Density, by material and method

### Li (Fm-3m)
| source | value | notes |
|---|---|---|
| GGA-PBE | 0.57 g/cm³ | calculated |
| r2SCAN meta-GGA | 0.55 g/cm³ | calculated |
| GGA-PBEsol | 0.572 g/cm³ | calculated |
| lab | 0.5445 g/cm³ | ccp, 78 K |

### NdP (Fm-3m)
| source | value | notes |
|---|---|---|
| r2SCAN+rVV10 | 5.69 g/cm³ | calculated |
| r2SCAN meta-GGA | 5.65 g/cm³ | calculated |
| GGA-PBEsol | 6.041 g/cm³ | calculated |
| lab | 5.847 g/cm³ | X-ray |

### monoclinic Gd2O3 (C2/m)
| source | value | notes |
|---|---|---|
| r2SCAN meta-GGA | 8.32 g/cm³ | calculated |
| HSE06 hybrid DFT | 8.31 g/cm³ | calculated |
| GGA-PBE | 8.18 g/cm³ | calculated |
| lab | 8.298 g/cm³ | monoclinic |
| lab | 8220 kg/m³, or 8.22 g/cm³ | monoclinic |

### orthorhombic GdAlO3
| source | value | notes |
|---|---|---|
| HSE06 hybrid DFT | 7.45 g/cm³ | calculated |
| GGA-PBE | 7.24 g/cm³ | calculated |
| r2SCAN meta-GGA | 7.44 g/cm³ | calculated |
| lab | 7.44 g/cm³ | perovskite |
| lab | 7.4 g/cm³ | perovskite, theoretical full density |

### MnAl6 (Cmcm)
| source | value | notes |
|---|---|---|
| GGA-PBEsol | 3.411 g/cm³ | calculated |
| DFT-LDA | 3.52 g/cm³ | calculated |
| r2SCAN meta-GGA | 3.39 g/cm³ | calculated |
| lab | 3.31 g/cm³ | X-ray density, X-ray diffraction |
| lab | 3.3065 g/cm³ | single crystal, contains slight Zn, Zn0.03Mn0.96Al6, X-ray density |

### PdSb2 (Pa-3)
| source | value | notes |
|---|---|---|
| GGA-PBE | 8.224 g/cm³ | calculated |
| GGA-PBEsol | 8.616 g/cm³ | calculated |
| r2SCAN meta-GGA | 8.37 g/cm³ | calculated |
| lab | 8.625 g/cm³ | pyrite, 298 K |

### KMnCl3·2H2O (P-1)
| source | value | notes |
|---|---|---|
| r2SCAN+U | 2.23 g/cm³ | calculated |
| lab | 2.2 g/cm³ | 293 K, flotation |
| lab | 2.22 g/cm³ | X-ray density |

### PuB6 (Pm-3m)
| source | value | notes |
|---|---|---|
| GGA-PBE | 7.4 g/cm³ | calculated |
| r2SCAN meta-GGA | 7.37 g/cm³ | calculated |
| lab | 7.31 g/cm³ | X-ray |
| lab | 7.249 g/cm³ | cubic |
| lab | 7.25 g/cm³ | approximate |